[DFT-r2SCAN] PdO2F (C222_1): θ_D from elastic constants = 325.4 K
[DFT-r2SCAN] RbIn2GaI4 (P2/m): θ_D from elastic constants = 112.5 K
[optB88-vdW] LiTaTe2 (P63/mmc): θ_D from elastic constants = 243.5 K
[PET-MAD-S 1.6 (machine-learned potential)] In3GaAlSb5 (Imm2): θ_D from elastic constants = 216.3 K